Calculated properties

Q: What does TM give for AuLiSe (space group Cmcm)?
A: The conduction-band effective mass is 0.39 m_0.

Q: What does DFT-PBEsol give for Mg2Zn2SSe3 (space group Fmm2) (1 + 1 superlattice)?
A: The conduction-band effective mass is 0.15 m_0.

Q: What does DFT-r2SCAN give for AuAgRb2C4 (space group Pmmm) (1:1 superlattice)?
A: The conduction-band effective mass is 0.36 m_0.

Q: What does DFT-PBEsol give for Al2InPSb2 (space group Imm2) (remark: doubtful)?
A: The conduction-band effective mass is 0.09 m_0.

Task: estimate the DFT-r2SCAN result for Sc2SeSF2 (space group P21/m) (4:4 superlattice).
Answer: conduction-band effective mass 0.52 m_0

Q: What does DFT-PBEsol give for K6OS2 (space group P-3m1)?
A: The conduction-band effective mass is 0.33 m_0.

Q: What does DFT-PBEsol give for CsRbMgCdSb2 (space group Pmm2) (1 + 1 superlattice) (remark: doubtful: the gap is so narrow that the bands may be inverted)?
A: The conduction-band effective mass is 0.14 m_0.

Q: What does DFT-HSE06 give for ordered Sr0.5Ca0.5O (space group R-3m) (1:1 superlattice)?
A: The conduction-band effective mass is 0.52 m_0.

Task: estimate the LMBJ result for AgLi3H4Se4 (space group P2).
Answer: conduction-band effective mass 0.58 m_0

Q: What does DFT-PBEsol give for BiPbSnSbO4Cl2 (space group Amm2) (1:1 superlattice)?
A: The conduction-band effective mass is 0.38 m_0.

Task: estimate the HSEsol result for ordered Sr0.5Ca0.5AgAs (space group P-3m1).
Answer: conduction-band effective mass 0.04 m_0

Task: estimate the DFT-PBEsol result for BiRhS (space group P213).
Answer: conduction-band effective mass 0.43 m_0

Task: estimate the DFT-r2SCAN result for Rb2Pt3S4 (space group Fmmm).
Answer: conduction-band effective mass 0.87 m_0

Task: estimate the TPSS result for GaLaTe2 (space group Pmn21).
Answer: conduction-band effective mass 0.53 m_0

Q: What does DFT-PBEsol give for ordered CaMg2Se1.5S1.5 (space group P2/c) (2:2 superlattice) (remark: doubtful)?
A: The conduction-band effective mass is 0.44 m_0.

Task: estimate the DFT-PBEsol result for ordered AlSe0.5S0.5 (space group Cmmm) (1:1 superlattice) (remark: doubtful: the gap is so narrow that the bands may be inverted).
Answer: conduction-band effective mass 0.38 m_0

Task: estimate the DFT-PBEsol result for CaCdSi2O6 (space group P4/mmm) (1 + 1 superlattice).
Answer: conduction-band effective mass 0.57 m_0

Task: estimate the DFT-r2SCAN result for GaVO4 (space group P2/c).
Answer: conduction-band effective mass 1.72 m_0

Task: estimate the r2SCAN-L result for Na2K2PoTe (space group P4mm) (1:1 superlattice).
Answer: conduction-band effective mass 0.22 m_0

Task: estimate the DFT-r2SCAN result for GeSeS (space group P-4m2) (2:2 superlattice).
Answer: conduction-band effective mass 0.19 m_0

Task: estimate the TM result for TiGeO4 (space group I41/amd).
Answer: conduction-band effective mass 3.12 m_0

Q: What does DFT-r2SCAN give for BaInSnH (space group P3m1)?
A: The conduction-band effective mass is 0.05 m_0.

Q: What does DFT-PBEsol give for rhombohedral potassium metaniobate (space group R3m)?
A: The conduction-band effective mass is 0.67 m_0.

Q: What does BEEF-vdW give for AgCuY2O4 (space group P-3m1) (2:2 superlattice)?
A: The conduction-band effective mass is 1.15 m_0.

Task: estimate the DFT-r2SCAN result for Pb2H2O2ClBr (space group P3m1).
Answer: conduction-band effective mass 0.55 m_0

Task: estimate the DFT-PBEsol result for ScAlO3 (scandium orthoaluminate) (space group Pm-3m).
Answer: conduction-band effective mass 0.59 m_0

Q: What does DFT-r2SCAN give for CuAgRbCsTe2 (space group P-6m2) (2:2 superlattice)?
A: The conduction-band effective mass is 0.12 m_0.

Q: What does BLYP give for MgCdSe2 (space group I-42d)?
A: The conduction-band effective mass is 0.15 m_0.

Task: estimate the LDA+SOC result for GaLaSe2 (space group Pmn21) (remark: doubtful).
Answer: conduction-band effective mass 0.59 m_0

Task: estimate the rMS-RPBEl result for ordered PbMgSnTe1.5Se1.5 (space group Pm) (1:1 superlattice) (remark: doubtful: the gap is so narrow that the bands may be inverted).
Answer: conduction-band effective mass 0.23 m_0

Q: What does DFT-r2SCAN give for ordered Mg0.25Cd0.25Zn0.25Hg0.25Se (space group Pm) (2:2 superlattice)?
A: The conduction-band effective mass is 0.11 m_0.

Q: What does DFT-HSE06 give for AlRbP (space group C2/m)?
A: The conduction-band effective mass is 0.45 m_0.